First-principles data

HfSn4S2Se8 [P3m1], Pb_Sn defect (site 2 of 4), 1 in every 12 substituted by HSE06 hybrid DFT -> calculated width of the largest electronic gap close to EF 0.930 eV, calculated energy gap between occupied and unoccupied states 0.930 eV
intermetallic Ru3IrCu2Al6 [P4mm], neutral V_Al defect (site 5 of 6), calculated in a cell of 48 atoms by r2SCAN meta-GGA -> average nearest-neighbor outward relaxation at the defect site -0.154 angstrom, maximum host-atom displacement 0.200 angstrom
Ca2Pd4Ga3Si [P-4m2], Pt substituting for Pd (site 1 of 3), 25% Pt by DFT (PBEsol) (remark: doubtful: it relaxed to a cell whose proportions differ from the given one's by over 8%) -> DOS within ~0.4 eV of EF 0.452 states/eV per atom
intermetallic Ti3Ga [Pm-3n], neutral V_Ti defect, 32-site supercell, μ_Ti at the Ti-rich limit by r2SCAN meta-GGA -> defect formation enthalpy ΔHf 1.96 eV
intermetallic ZnAl3 [C2/m], (010) facet, slab thickness = 8.4 Å by r2SCAN meta-GGA -> work function 3.91 eV
intermetallic Fe3Ni [Pm-3n] by WC -> DOS within ~0.4 eV of EF 0.932 states/eV per atom, spin polarization around the Fermi energy -53.56 %, maximum spin magnetic moment on a single atom 2.621 μ_B
francium iron fluoride Fr3FeF6 [Fm-3m] by HSE06 hybrid DFT -> cell parameter a 9.702 angstrom, mass density 6.102 g cm⁻³, mean nearest-neighbor separation 2.346 angstrom, min. internuclear distance 1.947 angstrom
InGaSSe [Pmn21], (100) surface, 7.8 Å film by HSE06 hybrid DFT -> calculated direct band gap 1.765 eV